[MACE-MPA-0 (machine-learned potential)] hexagonal RuGe (P6/mmm), fixed FeGe cell (remark: without LO-TO splitting): maximum zone-center phonon frequency (no LO-TO splitting) = 429 1/cm
[rVV10] rhombohedral GaBi₃Se₆ (R3m): min. optical phonon freq. at Γ (imag. as negative) = -27.95 1/cm
[OFR2] HfNbSi (Ima2): E_form = -0.68 eV/atom
[DFT-PBEsol] monoclinic NaK₃Cs₂H₄F₂ (C2), +0.5% isotropic strain within the (001) plane: atomic volume = 22.9 A^3/atom
[MACE-MPA-0 (machine-learned potential)] rhombohedral Ag₂RhBa (R3̄m): elastic stiffness constant C44 = 7.83 GPa, Poisson's ratio νH in the Hill approximation = 0.363, polycrystalline P-wave velocity = 3.057 km/s, shear sound speed (polycrystalline) = 1.417 km/s, ΘD (elastic) = 160.4 K
[r2SCAN+D3(BJ)] monoclinic V₂HfSnS₈ (P2/m): min. optical phonon freq. at Γ (imag. as negative) = -135.8 1/cm
[r2SCAN+rVV10] L12 MnNi3 (Pm-3m), -2% uniaxial strain along [001]: magnetization M = 1.38 μ_B/atom [measured: unstrained MnNi3 (Cu3Au type (L1_2), Pm-3m): saturation moment per atom = 1.02 μB]
[OFR2] rhombohedral ZnAuNiSr (R3m): E_form = -0.36 eV/atom